TiHfSi₂ (space group Pmc2₁, no. 26)
functional: optB86b-vdW
theoretical electronic band gap: 0.00 eV

Mg2Cd3Se5 (space group R-3m)
functional: DFT (r2SCAN)
theoretical electronic band gap: 0.61 eV